First-principles data

germanium(II) oxide (GeO) in I4/m by r2SCAN+rVV10 => basal-plane hole effective mass 0.99 m_0, effective hole mass along the crystallographic c axis 1.1 m_0
Cs2ClF in R-3m by r2SCAN+rVV10 => basal-plane hole effective mass 6.7 m_0, effective hole mass along the crystallographic c axis 22 m_0
PrPO4 in P21/c by DFT-r2SCAN => b-axis hole effective mass 2.4 m_0, hole effective mass at 5° from the normal to the ab plane 7.3 m_0, effective mass of holes at 5° to the a-axis 8.6 m_0
Cs2TlVOF5 in I4mm by r2SCAN+U => basal-plane hole effective mass 46 m_0
C7H13N5 in P-1 by r2SCAN+rVV10 => hole mass 9° off the c-axis 3.2 m_0, effective mass of holes at 10° to the bc-plane normal 7.5 m_0
calcium silver bismuth sulfide (Ca2AgBiS4) in Fmm2 by DFT-r2SCAN => effective hole mass parallel to a 0.40 m_0, effective hole mass along the crystallographic c axis 0.50 m_0, b-axis hole effective mass 32 m_0
sodium barium yttrium bromide (NaBaYBr6) in P-31c by r2SCAN+rVV10 => basal-plane hole effective mass 14 m_0, effective hole mass along the crystallographic c axis 1.8 m_0
Tl3TaSe3S in R3m by r2SCAN+rVV10 => basal-plane hole effective mass 1.2 m_0, effective hole mass along the crystallographic c axis 0.42 m_0
Li5BiS4 in Immm by DFT-r2SCAN => effective hole mass parallel to a 0.37 m_0, b-axis hole effective mass 0.40 m_0
CoSCl in C2/m by r2SCAN+rVV10 => effective mass of holes at 17° to the a-axis 2.1 m_0, b-axis hole effective mass 3.6 m_0, hole effective mass at 17° from the normal to the ab plane 4.7 m_0
KLaSi(CN2)4 in P21212 by DFT-r2SCAN => b-axis hole effective mass 2.7 m_0, effective hole mass parallel to a 3.1 m_0, effective hole mass along the crystallographic c axis 22 m_0
calcium zinc hydride (CaZnH4) in Cmcm by DFT-r2SCAN => effective hole mass along the crystallographic c axis 0.47 m_0, b-axis hole effective mass 0.81 m_0, effective hole mass parallel to a 2.6 m_0
C11H11N5O4 in P-1 by r2SCAN+rVV10 => effective mass of holes at 2° to the a-axis 1.3 m_0, hole effective mass at 7° from the normal to the ab plane 20 m_0
CaCF in C2/m by DFT-r2SCAN => effective hole mass parallel to a 1.8 m_0, b-axis hole effective mass 2.0 m_0
CdPdH2F8 in C2/m by r2SCAN+rVV10 => effective hole mass parallel to a 3.1 m_0, b-axis hole effective mass 3.9 m_0
C12H16Cl2N4Ni in P21/c by r2SCAN+rVV10 => b-axis hole effective mass 11 m_0, hole mass 2° off the c-axis 13 m_0, effective mass of holes at 2° to the bc-plane normal 36 m_0
C4H20Cl4CoN2O4 in P-1 by r2SCAN+U+rVV10 => effective hole mass parallel to a 1.9 m_0
sodium osmium oxide (Na2OsO4) in P-62m by DFT-r2SCAN => basal-plane hole effective mass 23 m_0, effective hole mass along the crystallographic c axis 0.52 m_0
Na2SrHgBr6 in R3 by r2SCAN+rVV10 => basal-plane hole effective mass 8.0 m_0, effective hole mass along the crystallographic c axis 7.0 m_0
CH6N5NaO3 in C2/c by r2SCAN+rVV10 => hole effective mass at 3° from the normal to the ab plane 3.8 m_0, effective mass of holes at 3° to the a-axis 6.5 m_0
K3Fe5(PO4)6 in C2/c by r2SCAN+U => effective mass of holes at 4° to the a-axis 1.5 m_0, hole effective mass at 4° from the normal to the ab plane 38 m_0
TlBiBr4 in C2/c by r2SCAN+rVV10 => hole effective mass at 10° from the normal to the ab plane 0.87 m_0, effective mass of holes at 10° to the a-axis 3.2 m_0, b-axis hole effective mass 3.8 m_0
potassium zirconium arsenide (K2ZrAs2) in Ibam by r2SCAN+rVV10 => effective hole mass along the crystallographic c axis 0.25 m_0, b-axis hole effective mass 2.1 m_0, effective hole mass parallel to a 4.7 m_0
ordered Sr3Sb0.5P1.5 in P21/m by r2SCAN+rVV10 => b-axis hole effective mass 0.19 m_0, mh* at 7° from [101] 18 m_0
silver scandium fluoride (AgScF5) in Immm by DFT-r2SCAN => effective hole mass parallel to a 1.1 m_0, b-axis hole effective mass 4.0 m_0
sodium copper neptunium selenide (Na2Cu2NpSe4) in C2/m by DFT-r2SCAN => b-axis hole effective mass 0.36 m_0, mh* at 2° from [10−1] 5.8 m_0, hole effective mass at 24° from the normal to the ab plane 13 m_0
yttrium iridium oxide (YIr2O6) in P-31m by DFT-r2SCAN => basal-plane hole effective mass 4.2 m_0, effective hole mass along the crystallographic c axis 8.5 m_0
MnTiTaO6 in P42nm by r2SCAN+U => basal-plane hole effective mass 2.8 m_0, effective hole mass along the crystallographic c axis 6.7 m_0
strontium aluminum neptunium oxide (Sr3Al2NpO9) in P-3m1 by DFT-r2SCAN => basal-plane hole effective mass 1.6 m_0, effective hole mass along the crystallographic c axis 4.0 m_0
lanthanum actinium niobium oxide (LaAcNb2O8) in I-4 by DFT-r2SCAN => basal-plane hole effective mass 2.6 m_0, effective hole mass along the crystallographic c axis 6.6 m_0
potassium promethium chloride (K3PmCl6) in P21/c by r2SCAN+rVV10 => hole effective mass perpendicular to the ab plane 8.5 m_0, b-axis hole effective mass 37 m_0, effective hole mass parallel to a 38 m_0
cadmium tin chloride (CdSnCl4) in P2/m by r2SCAN+rVV10 => hole effective mass at 11° from the normal to the ab plane 0.92 m_0, b-axis hole effective mass 3.6 m_0, effective mass of holes at 11° to the a-axis 6.0 m_0